crystal & case & method & quadrupole coupling eQVzz/h of ²⁵Mg [MHz] & net spin on the atom (in its Voronoi cell) [electrons] \\
\hline
rocksalt MgO & Cd$_{\mathrm{Mg}}$ defect, charge +1, spin 1/2, about D2h symmetry, nucleus: Mg with 6 O at 2.05 to 2.12 Å, 2.12 Å from the atom with the most spin, mean of 2 alike & r²SCAN on HSE06 geometries & 1.40 & 0.005 \\